DFT results

| compound | symmetry | case | functional | remark | result |
|---|---|---|---|---|---|
| BaSiO3 (barium metasilicate) | P212121, No. 19 | -2.4% equibiaxial strain in (001) | SCAN0 | - | calculated minimum vertical band gap 7.648 eV; median energy of optical transitions 14.46 eV |
| Na2Bi2O2SSe | Cm, No. 8 | - | PBEsol | doubtful: it relaxed to a cell whose proportions differ from the given one's by over 8% | directionally averaged hole effective mass (harmonic mean) 0.881 m_0; E − E(P4mm ordering) 2.165 meV per atom |
| C14H8Te2 | P21/c, No. 14 | - | r2SCAN+D4 | - | ΔEf 0.09 eV per atom |
| PdGeO3 | C2/m, No. 12 | - | MVS | - | onset energy of strong light absorption (abs. coeff. 10/μm) 4.182 eV; reflectance (589 nm) 15.71 %; n at 589 nm 2.291; optical constant k at λ = 589 nm 0.205; n at 193 nm 1.639; optical constant k at λ = 193 nm 1.202 |
| Sm2CN2O2 | P-3m1 | - | PBEsol | - | atomic volume 14.5 Å³ per atom |
| Hf2ZrVN4 | Pmmm, No. 47 | P = 9 GPa | HSE06 | - | mean density of states in a window of roughly ±0.2 eV centred on EF 0.185 states/eV per atom; spin polarisation in the vicinity of the Fermi level -18.03 %; largest on-site spin moment 2.041 μ_B |
| Cs2NaGaBr6 | Fm-3m, No. 225 | - | PET-MAD-S 1.6+D3(BJ) (machine-learned potential) | - | Hill shear modulus 13.00 GPa; VRH Young's modulus 32.40 GPa; elastic tensor component C11 40.11 GPa; elastic tensor component C12 11.86 GPa; elastic tensor component C44 12.30 GPa; Poisson's ratio from the Hill-averaged bulk and shear moduli 0.246 |
| Ba2IrAl | R3m, No. 160 | - | r2SCAN+rVV10 | doubtful: it includes the strain energy of another functional's geometry | ΔEf -0.39 eV per atom |
| C9H14F6N2O4 | P21, No. 4 | - | r2SCAN+D3(BJ) | doubtful: it includes the strain energy of another functional's geometry | ΔEf -0.80 eV per atom |
| NbRu5Al4 | P4/mmm, No. 123 | P = 6 GPa | PBEsol | - | calculated band gap 0.00 eV |
| Fe2CoPt2Ni | P4mm, No. 99 | - | PBEsol | - | magnetic moment 1.47 Bohr magnetons per atom |
| Si3H10Cl2N2O4 | P-1, No. 2 | - | DD-RSH-CAM | - | calculated minimum vertical band gap 8.851 eV |
| ordered YSn0.75Si1.25 | C2, No. 5 | - | r2SCAN+SOC | doubtful: it includes the strain energy of another functional's geometry | ΔEf -0.43 eV per atom |
| MgScTa | I4mm, No. 107 | - | HSE06 | - | calculated band gap 0.00 eV |
| Be3Zn3Se4Te2 | P3m1, No. 156 | - | PBEsol | - | ΔEf -0.52 eV per atom |
| BeLi2SiTe4 | I-42m, No. 121 | - | mBEEF | - | ΔEf -0.57 eV per atom |
| RePd6Au2 | C2/m, No. 12 | - | MACE-MPA-0 (machine-learned potential) | - | atomic volume 15.8 Å³ per atom |
| LaCsSe2 | R-3m, No. 166 | - | r²SCAN | - | Debye temperature (elastic) 196.3 K |
| NiCu5 | P2/m, No. 10 | - | r²SCAN | - | mean density of states in a window of roughly ±0.2 eV centred on EF 0.394 states/eV per atom |
| Ga4B2P5Sb | P3m1, No. 156 | - | HSE06 | - | calculated band gap 0.00 eV |
| C16H16N2S4 | P-1 | - | rVV10 | - | calculated minimum vertical band gap 1.791 eV |
| ordered Hg0.8Zn0.2Te | R-3m, No. 166 | - | PBEsol | - | mean density of states in a window of roughly ±0.2 eV centred on EF 0.539 states/eV per atom |
| BaAg2SnSe3Te | P1, No. 1 | (001) biaxial strain, ε∥ = -3%, ε⊥ = 0 | HSE06 | - | calculated band gap 0.99 eV |
| PtCuAl6 | P4/mmm, No. 123 | P = 6 GPa | r²SCAN | - | atomic volume 14.2 Å³ per atom |